Computed values

According to PBEsol, CoCu3Ni (space group R3m) has a DOS within ~0.2 eV of E_F of 0.797 states/eV per atom, a spin polarisation in the vicinity of the Fermi level of -40.09 % and a maximum local spin moment of 1.563 Bohr magnetons.
At the r2SCAN level, the C_P defect (site 3 of 3) in Al3AsInP3 (space group Pmm2) (1 in 12) shows a substitutional energy of 2.8 eV.
At the GW (G₀W₀@r²SCAN) level, CaCl3K (space group Cmcm) shows a calculated maximum gap around the Fermi energy of 8.560 eV and a calculated occupied-unoccupied gap of 8.560 eV.
At the PBEsol level, a neutral Co interstitial in rock-salt InN (space group Fm-3m) (32-atom cell, from the pure elements) shows a formation energy of 3.8 eV.